Within r²SCAN+rVV10 with HSE06 band edges, interstitial Ni in Al2SbAs (space group P-4m2) (an ordered alloy) (remark: a lower state may be missing; spin-orbit coupling matters here, and is left out; less sure for a partly filled d or f shell) is found to have a transition level above valence band (+1/0) of 0.31 eV and a transition level below conduction band (+1/0) of 1.02 eV.
Within DD-RSH-CAM, interstitial Ni in MgAl2O4 spinel (space group Fd-3m) (remark: a lower state may be missing; less sure for a partly filled d or f shell; a charge may not be stable; the host's gap may be too wide; this method missed its lab check) is found to have a transition level above valence band (-1/-2) of 9.22 eV and a transition level below conduction band (-1/-2) of 0.02 eV.
Within HSE, the Al_Si–Au_Si center in c-elemental silicon (lowest-energy configuration for each charge state) (remark: the spin is unsure) is found to have a transition level above valence band (+1/0) of 0.16 eV, a pressure coefficient of the transition level's height above the valence band (+1/0) of 0 meV/GPa and a pressure coefficient of the transition level's depth below the conduction band (+1/0) of -18 meV/GPa.
Within r²SCAN, the N_P–P_In center in zinc blende indium monophosphide (space group F-43m, #216) (lowest-energy configuration for each charge state) (remark: the pair may not be bound) is found to have a transition level above valence band (+2/0) of 0.38 eV, a pressure coefficient of the transition level's height above the valence band (+2/0) of 2 meV/GPa and a pressure coefficient of the transition level's depth below the conduction band (+2/0) of 84 meV/GPa.
Within r²SCAN, the Ca_Al–Cl_O center in sapphire (aluminum(III) oxide) (lowest-energy configuration for each charge state) (remark: one charge would lose its carrier to a band; not checked against measurements) is found to have a transition level above valence band (+2/+1) of -0.27 eV, a pressure coefficient of the transition level's height above the valence band (+2/+1) of -9 meV/GPa and a pressure coefficient of the transition level's depth below the conduction band (+2/+1) of 58 meV/GPa.
Ag_Ti in rhombohedral barium metatitanate was studied in DD-RSH-CAM (remark: less sure for a partly filled d or f shell; a charge may not be stable), where its transition level above valence band (0/-1) equals 1.09 eV and its transition level below conduction band (0/-1) equals 4.10 eV.
Vanadium substituting for zinc in zinc blende ZnS (space group F-43m, #216) (spin magnetic moments of 2 and 3 μB in charge states +1 and 0, respectively) was studied in HISS (remark: this method missed its lab check), where its transition level above valence band (+1/0) equals 1.79 eV and its transition level below conduction band (+1/0) equals 2.14 eV.
The La_Zr–V_O center in ordered Hf0.5Zr0.5O2 (space group Pc, #7) (ordered phase of the alloy, minimum-energy defect configuration at each q) was studied in r²SCAN (remark: not checked against measurements), where its transition level above valence band (+1/0) equals 3.15 eV, its pressure coefficient of the transition level's height above the valence band (+1/0) equals 2 meV/GPa and its pressure coefficient of the transition level's depth below the conduction band (+1/0) equals 11 meV/GPa.
Within r²SCAN with HSE06 band edges, Mo_Ga in cubic ordered Ga0.75Al0.25P (space group P-43m, #215) (ordered alloy) (remark: less sure for a partly filled d or f shell) is found to have a transition level above valence band (+1/0) of 1.09 eV, a transition level below conduction band (+1/0) of 1.20 eV, a transition level above valence band (0/-1) of 1.69 eV and a transition level below conduction band (0/-1) of 0.60 eV.
Sn on Ta's site in B-Ta2O5 (space group C2/c) was studied in r²SCAN with HSE06 band edges (remark: the carriers may be the host's own; a charge may not be stable; the host's gap is unsure; the carriers probably lie mostly on the host's atoms; set by a bond between the host's own atoms, which hardly bind the guest; this method missed its lab check), where its transition level above valence band (+1/0) equals 0.29 eV and its transition level below conduction band (+1/0) equals 4.45 eV.
Within r²SCAN, the Cd_Ga–Zn_Ga center in wurtzite gallium mononitride (space group P6_3mc, #186) (lowest-energy configuration for each charge state) (remark: not checked against measurements) is found to have a transition level above valence band (0/-1) of 0.31 eV, a pressure coefficient of the transition level's height above the valence band (0/-1) of 3 meV/GPa and a pressure coefficient of the transition level's depth below the conduction band (0/-1) of 33 meV/GPa.
Ge_Zn in zinc blende ZnSe (space group F-43m, #216) (lowest-energy configuration for each charge state) was studied in HSE (remark: not checked against measurements), where its transition level above valence band (+2/+1) equals 1.11 eV, its pressure coefficient of the transition level's height above the valence band (+2/+1) equals 0 meV/GPa and its pressure coefficient of the transition level's depth below the conduction band (+2/+1) equals 72 meV/GPa.
Within HSE06 on r²SCAN geometries, amorphous CaMgSi2O6 with one added In atom (mean over the most stable site of each cell) (remark: not checked against measurements; a learned potential made the glass) is found to have a transition level above valence band (+3/+1) of 2.94 eV and a transition level above valence band (+1/0) of 4.89 eV.
Within dielectric-dependent range-separated hybrid r²SCAN, Fe at the Pd site of monolayer PdSe2 in the pentagonal phase (free-standing) (remark: such values missed their lab check) is found to have a transition level above valence band (+1/0) of 0.68 eV, a transition level below conduction band (+1/0) of 2.12 eV, a transition level relative to the vacuum level (+1/0) of -5.62 eV, a transition level above valence band (0/-1) of 2.33 eV, a transition level below conduction band (0/-1) of 0.47 eV and a transition level relative to the vacuum level (0/-1) of -3.97 eV.
Within r²SCAN+rVV10, Pt on Se's site in free-standing monolayer InSe (remark: such values missed their lab check) is found to have a transition level above valence band (0/-1) of 2.42 eV, a transition level below conduction band (0/-1) of -0.35 eV and a transition level relative to the vacuum level (0/-1) of -3.85 eV.
Within DD-r²SCAN, Al_As in B3 aluminium arsenide (spin magnetic moments of 0 and 1 μB in charge states +4 and +3, respectively) (remark: one charge is never the lowest (negative U)) is found to have a transition level above valence band (+4/+3) of 0.25 eV and a transition level below conduction band (+4/+3) of 2.10 eV.